Simulation summary

r²SCAN+rVV10//rev-vdW-DF2 run on CF3CO on Rh(111) with 4.0 preadsorbed CO per nm², 1.01 nm² cell (remark: the same calculation in rev-vdW-DF2 missed its lab check on clean surfaces; the slab's lower magnetic state isn't used) finished: ΔE_form (ref. H2O(g), CH4(g), HF(g), H2(g)) = 3.78 eV, ΔE_ads relative to the clean surface (positive = weaker adsorption) = 0.09 eV